C$_{15}$H$_{16}$N$_2$OS (P2$_1$, no. 4)
functional: DFT-HSE06
calculated lowest direct bandgap: 4.25 eV
calculated band-gap energy (incl. SOC): 4.25 eV

C$_{15}$H$_{19}$AuClN$_3$O (P$\bar{1}$, no. 2)
functional: r²SCAN+rVV10
EFG tensor eigenvalue V$_{zz}$ for O: -16.1 ×10²¹ V/m²
electric field gradient asymmetry η at the oxygen nucleus: 0.95
size of the O NMR quadrupolar coupling C$_Q$: 9.95 MHz
highest nuclear quadrupole resonance frequency of oxygen: 2.65 MHz
EFG tensor eigenvalue V$_{zz}$ for Cl: 15.3 ×10²¹ V/m²
electric field gradient asymmetry η at the chlorine nucleus: 0.05

Ag$_2$MgCl$_6$ (P2$_1$/c, no. 14)
functional: DFT-HSE06
max abs(m) in Ag atomic spheres: 0.38 μB
max abs(m) in Cl atomic spheres: 0.13 μB

Pd$_2$Ge (I4/mmm, no. 139)
functional: DFT-r2SCAN
real dielectric function ε$_1$(633 nm): -6.2
ε$_2$ at 633 nm: 13

LaSbTe (I4/mmm, no. 139)
functional: r²SCAN+rVV10
size of the Sb NMR quadrupolar coupling C$_Q$: 623 MHz
highest nuclear quadrupole resonance frequency of antimony: 185 MHz
EFG tensor eigenvalue V$_{zz}$ for Te: -2.98 ×10²¹ V/m²
electric field gradient asymmetry η at the tellurium nucleus: 0.00

BiCuPtSe$_3$ (P2$_1$2$_1$2$_1$, no. 19)
functional: DFT-HSE06
calculated band-gap energy: 0.97 eV

Ag$_3$SF (R3, no. 146)
functional: r²SCAN shifted to the HSE06 gap
n$_o$(589 nm): 2.62
refractive index along the c axis at 589 nm: 2.75

Hf4ZnGaN2 (P-6m2)
functional: DFT-r2SCAN
density of states at the Fermi level with spin-orbit coupling: 0.29 per eV per atom

Ca$_2$MnAs$_2$ (Cmc2$_1$, no. 36)
functional: DFT-r2SCAN
elastic constant C$_{11}$: 104 GPa
elastic constant C$_{12}$: 37.1 GPa
elastic constant C$_{13}$: 32.7 GPa
elastic constant C$_{22}$: 84.9 GPa
elastic constant C$_{23}$: 34.0 GPa
elastic constant C$_{33}$: 68.7 GPa

Sc$_4$Co$_3$Rh (Pmmm, no. 47)
functional: DFT-r2SCAN
remark: metallic, and in good metals electrons carry most of the heat
ratio of bulk to shear moduli (K/G): 1.65
longitudinal acoustic velocity: 5.74 km s⁻¹
shear-wave speed c$_s$: 3.32 km s⁻¹
average sound velocity: 3.69 km s⁻¹
characteristic Debye temperature Θ: 438 K
minimum phonon thermal conductivity: 1.1 W m-1 K-1

KCrVCl$_6$ (P$\bar{3}$1c, no. 163)
functional: r²SCAN+U+rVV10
Cl 3p orbital occupancy per atom: 5.5
occupied Cl 3p band center relative to the valence band maximum: -3.68 eV

Sm$_2$NiGa$_9$Ge$_2$ (P4/nmm, no. 129)
functional: DFT-r2SCAN
N(E$_F$): 0.22 per eV per atom

Sr$_4$PBr$_5$ (C2/m, no. 12)
functional: r²SCAN + spin-orbit coupling
magnitude of the valence-band spin splitting: 0.00 meV
linear-in-k valence-band spin-splitting parameter: 0.00 eV Å
spin-splitting energy ΔE (CB): 0.00 meV
conduction-band spin-splitting constant α: 0.00 eV Å

Zn$_3$SbBr$_3$ (Pm, no. 6)
functional: r²SCAN+rVV10
hull distance: 47 meV/atom
E$_{coh}$: 2.37 eV atom⁻¹
mass density: 4.45 g/cm^3
formation energy with SOC: -0.617 eV atom⁻¹

ordered Hf$_{0.5}$Zr$_{0.5}$N (R$\bar{3}$m, no. 166)
functional: DFT-r2SCAN
ε$_2$ at 0.5 eV excluding the intraband (Drude) term: 66
ε$_2$ at 0.75 eV excluding the intraband (Drude) term: 37
ε$_2$ at 1 eV excluding the intraband (Drude) term: 12
ε$_2$ at 1.25 eV excluding the intraband (Drude) term: 5.9
ε$_2$ at 1.5 eV excluding the intraband (Drude) term: 3.3
ε$_2$ at 2 eV excluding the intraband (Drude) term: 1.4

Ba$_2$IrSi (P$\bar{3}$m1, no. 164)
functional: DFT-r2SCAN
formation energy: -0.57 eV atom⁻¹